- Nb₂TaAcLa₂O₁₂ (Cc, #9): DD-r2SCANH with spin-orbit coupling calculated energy gap 5.19 eV
- HfSiTe (I4/mmm): r2SCAN+D4 calculated energy gap 0.00 eV